First-principles data

AlSc4Y2N7 (space group Imm2), ε_[100] = +2%, uniaxial by GGA-PBE => longest distance from N to its first shell of neighbours 2.409 Å, mean transverse strain -0.370 %
ordered In0.125Ga0.125Al0.75N (space group Pm), ε_[010] = +1.2%, uniaxial by GGA-PBEsol => longest distance from N to its first shell of neighbours 2.140 Å, mean transverse strain -0.307 %
ordered In0.25Ga0.375Al0.375N (space group Pm), (001)-plane biaxial strain: -0.5% by GGA-PBEsol => longest distance from N to its first shell of neighbours 2.176 Å, strain normal to the (001) plane 0.271 %
ordered Ge1.5Si1.5N4 (space group Pm), ε_[001] = -2%, uniaxial by GGA-PBEsol => longest distance from N to its first shell of neighbours 1.846 Å, mean transverse strain 0.584 %
In2GaAlN4 (space group Pc), +0.8% biaxial strain in the (001) plane by GGA-PBEsol => longest distance from N to its first shell of neighbours 2.167 Å, strain normal to the (001) plane -0.431 %
GeSiN2O (space group Cm), +0.5% uniaxial strain along [100] by GGA-PBEsol => longest distance from N to its first shell of neighbours 1.848 Å
Sc5AlN6 (space group C2/m), +1% biaxial strain in the (001) plane by GGA-PBE => longest distance from N to its first shell of neighbours 2.337 Å, strain normal to the (001) plane -0.421 %
Au4N3Br2Cl (space group C2), ε_[100] = +1.5%, uniaxial by r²SCAN => longest distance from N to its first shell of neighbours 2.077 Å, mean transverse strain -0.478 %
ordered CrW0.5Mo0.5N2 (space group Pmm2) by GGA-PBEsol => longest distance from N to its first shell of neighbours 2.137 Å
In2ScY3N6 (space group Pmmm) by r²SCAN => longest distance from N to its first shell of neighbours 2.438 Å
WTa2CN2 (space group Pm), (010)-plane biaxial strain: +2.4% by GGA-PBE => longest distance from N to its first shell of neighbours 2.207 Å, strain normal to the (010) plane -0.975 %
GeSi2N4 (space group Pm), at p = 15 GPa by GGA-PBEsol => longest distance from N to its first shell of neighbours 1.815 Å, change in volume -6.073 %
BN (space group Fmm2), ε_[100] = -2.4%, uniaxial by rev-vdW-DF2 => longest distance from N to its first shell of neighbours 1.448 Å, mean transverse strain 0.440 %
Nb2TaN3 (space group Amm2), ε_[100] = +0.75%, uniaxial by GGA-PBEsol => longest distance from N to its first shell of neighbours 2.238 Å, mean transverse strain -0.135 %
ordered W0.5Mo0.5N (space group Cc), (001)-plane biaxial strain: -2% by r²SCAN => longest distance from N to its first shell of neighbours 2.234 Å, strain normal to the (001) plane 1.445 %
GaIn3N4 (space group Pm), +2% biaxial strain in the (001) plane by GGA-PBE => longest distance from N to its first shell of neighbours 2.244 Å, strain normal to the (001) plane -1.535 %
In3YN4 (space group Cmmm), (100)-plane biaxial strain: -1.5% by GGA-PBE => longest distance from N to its first shell of neighbours 2.386 Å, strain normal to the (100) plane 1.054 %
FeLi3N2 (space group Ibam), ε_[010] = -2.4%, uniaxial by GGA-PBEsol => longest distance from N to its first shell of neighbours 2.113 Å, mean transverse strain 0.191 %
Ti7NbN8 (space group C2/m), +1% uniaxial strain along [100] by GGA-PBEsol => longest distance from N to its first shell of neighbours 2.168 Å, mean transverse strain -0.272 %
FeMo3N4 (space group P2/m), ε_[010] = +1.5%, uniaxial by GGA-PBE => longest distance from N to its first shell of neighbours 2.188 Å, mean transverse strain -0.401 %
HfTiN2 (space group Pmmn), -3% biaxial strain in the (001) plane by GGA-PBE => longest distance from N to its first shell of neighbours 2.275 Å, strain normal to the (001) plane 2.187 %
AlGa2N3 (space group Immm), ε_[100] = -1%, uniaxial by GGA-PBEsol => longest distance from N to its first shell of neighbours 2.107 Å, mean transverse strain 0.202 %
In2Sc2YN5 (space group Immm), (001)-plane biaxial strain: +1.6% by GGA-PBE => longest distance from N to its first shell of neighbours 2.414 Å, strain normal to the (001) plane -0.812 %
Nb4TaCN4 (space group Amm2) by r²SCAN => longest distance from N to its first shell of neighbours 2.274 Å
ordered Hf1.5Zr1.5AlN (space group Amm2), (100)-plane biaxial strain: +1.2% by GGA-PBEsol => longest distance from N to its first shell of neighbours 2.277 Å, strain normal to the (100) plane -0.820 %
ordered Sc0.6In0.4N (space group Immm), at p = 20 GPa by DFT-LDA => longest distance from N to its first shell of neighbours 2.241 Å, change in volume -7.644 %
Nb3TaCN3 (space group Pmm2), ε_[001] = -1%, uniaxial by GGA-PBEsol => longest distance from N to its first shell of neighbours 2.260 Å, mean transverse strain 0.234 %
Ge2HfN4 (space group Cc), +1% biaxial strain in the (100) plane by GGA-PBEsol => longest distance from N to its first shell of neighbours 2.076 Å, strain normal to the (100) plane -0.604 %
Ga5Al3N8 (space group Cm), +1.5% uniaxial strain along [001] by GGA-PBEsol => longest distance from N to its first shell of neighbours 1.969 Å, mean transverse strain -0.359 %
Zr5Hf2N7 (space group C2/m), (010)-plane biaxial strain: +1.2% by GGA-PBEsol => longest distance from N to its first shell of neighbours 2.333 Å, strain normal to the (010) plane -0.862 %
AlB3N4 (space group C2/m), +1% biaxial strain in the (001) plane by rVV10 => longest distance from N to its first shell of neighbours 1.579 Å, strain normal to the (001) plane 0.394 %
ordered Sn1.5GeSi0.5N4 (space group C2/m), ε_[001] = +2%, uniaxial by GGA-PBEsol => longest distance from N to its first shell of neighbours 2.156 Å, mean transverse strain -0.482 %